Computed values

We ran Boltzmann equation in r2SCAN on Pr₂SiO₄CN₂ in P1̄, no. 2 and found that its wave-like tunneling fraction of the lattice thermal conductivity at 300 K from the Boltzmann transport equation with r2SCAN is 17.03 %, its max-to-min anisotropy ratio of the phonon thermal conductivity at 300 K from r²SCAN BTE calculations is 1.83, its lowest directional κL at 300 K (r2SCAN) is 1.70 W/m-K, its r2SCAN BTE mode-averaged phonon linewidth normalized by frequency at 300 K is 3.36 % and its average lattice thermal conductivity at 300 K from the Boltzmann transport equation with r2SCAN is 2.46 W/m-K.